Computed values

tetragonal HfPd9Zn2 intermetallic (P4/mmm, #123), Pd-site Fe (Fe_Pd) (site 3 of 4), 1 of 18 replaced | DFT-PBEsol | substitution energy E_sub 0.20 eV
hexagonal Ti2InN (titanium indium nitride) (P63/mmc, #194), In-site Na (Na_In), 1 of 8 replaced | DFT-r2SCAN | substitution energy E_sub 1.64 eV
A15 Nb3Si, Nb-site Sb (Sb_Nb), 1 of 24 replaced | DFT-PBEsol | substitution energy E_sub 0.49 eV
Pt4Cu3 (R3), Pd substituting for Pt (site 1 of 2), 1 in 16 | PET-OMat-S (machine-learned potential) | substitution energy E_sub 0.02 eV
monoclinic ZrTi4Ir intermetallic (C2/m, #12), Ti-site Ag (Ag_Ti) (13-fold site), 1 of 24 replaced | DFT-PBEsol | substitution energy E_sub 0.50 eV
trigonal NbW3Se7Te (P3m1, #156), Se-site P (P_Se) (site 4 of 7), 1 of 21 replaced | DFT (LDA) (remark: doubtful: it includes the strain energy of another functional's geometry) | substitution energy E_sub 1.44 eV
tetragonal Ta3W2 intermetallic (I4/mmm, #139), W-site Mo (Mo_W), 1 of 10 replaced | DFT-HSE06 | substitution energy E_sub -0.25 eV
tetragonal Mn2FeGeN (I4/mcm, #140), Ge-site Sn (Sn_Ge), 1 of 8 replaced | DFT-r2SCAN (remark: doubtful: it relaxed to a cell whose proportions differ from the given one's by over 8%) | substitution energy E_sub 0.27 eV